DFT results

r²SCAN run on TlNbWO₆ (Ima2) finished: high-frequency dielectric constant = 4.96, lowest zone-center optical phonon frequency = 12 cm-1, maximum phonon frequency ω_max at Γ (with NAC) = 980 cm-1
r²SCAN run on NaSbF6 (P312) finished: high-frequency dielectric constant = 1.90, lowest zone-center optical phonon frequency = 80 cm-1, maximum phonon frequency ω_max at Γ (with NAC) = 695 cm-1
r²SCAN run on La2ZnNiO6 (R-3) finished: high-frequency dielectric constant = 8.12, lowest zone-center optical phonon frequency = 68 cm-1, maximum phonon frequency ω_max at Γ (with NAC) = 659 cm-1, average frequency of the IR-active modes = 177 cm-1
r²SCAN run on LuAlF₆ (Pca2₁) finished: high-frequency dielectric constant = 2.03, lowest zone-center optical phonon frequency = 33 cm-1, maximum phonon frequency ω_max at Γ (with NAC) = 847 cm-1
r²SCAN run on Ba2BiTaO6 (R-3) finished: high-frequency dielectric constant = 5.14, lowest zone-center optical phonon frequency = 24 cm-1, maximum phonon frequency ω_max at Γ (with NAC) = 775 cm-1
r²SCAN run on LaB₃C₃ clathrate finished: high-frequency dielectric constant = 10.83, lowest zone-center optical phonon frequency = 130 cm-1, maximum phonon frequency ω_max at Γ (with NAC) = 901 cm-1
r²SCAN run on CaCO3 (R32) finished: high-frequency dielectric constant = 2.60, lowest zone-center optical phonon frequency = 93 cm-1, maximum phonon frequency ω_max at Γ (with NAC) = 1559 cm-1, average frequency of the IR-active modes = 153 cm-1; vs measured: CaCO3 (calcite, R-3c): electronic permittivity 2.683 (in the basal plane, extrapolated from visible refractive index, refractive index dispersion)
r²SCAN run on Ac₂Zr₃O₉ (P3̄c1) finished: high-frequency dielectric constant = 4.38, lowest zone-center optical phonon frequency = -20 cm-1, maximum phonon frequency ω_max at Γ (with NAC) = 837 cm-1
r²SCAN run on NaDyTi₂O₆ (R3) finished: high-frequency dielectric constant = 5.21, lowest zone-center optical phonon frequency = 143 cm-1, maximum phonon frequency ω_max at Γ (with NAC) = 826 cm-1, average frequency of the IR-active modes = 202 cm-1
HSE run on RbInW2O8 (P-3m1) finished: high-frequency dielectric constant = 2.61, lowest zone-center optical phonon frequency = 39 cm-1, maximum phonon frequency ω_max at Γ (with NAC) = 1037 cm-1
r²SCAN run on LaBi2O4I (P4/mmm) finished: high-frequency dielectric constant = 6.13
r²SCAN run on alpha-RuP₄ (P2₁/c) finished: high-frequency dielectric constant = 15.89, lowest optical phonon frequency = 165 cm-1, maximum phonon frequency ω_max at Γ (with NAC) = 523 cm-1, maximum principal refractive index n_max = 4.06, average Ru BEC = -4.91 e
r²SCAN run on LiSm₃SiS₇ (P6₃) finished: high-frequency dielectric constant = 6.49
r²SCAN run on RbScSe₂ (R3̄m) finished: high-frequency dielectric constant = 5.78
r²SCAN run on Ca₃Ga₂N₄ (C2/c) finished: high-frequency dielectric constant = 5.69, lowest zone-center optical phonon frequency = 117 cm-1, maximum phonon frequency ω_max at Γ (with NAC) = 707 cm-1
r²SCAN run on rock salt SrO (Fm3̄m) finished: high-frequency dielectric constant = 3.52, lowest zone-center optical phonon frequency = 214 cm-1, maximum phonon frequency ω_max at Γ (with NAC) = 470 cm-1; vs measured: electronic permittivity 3.31 (square of refractive index)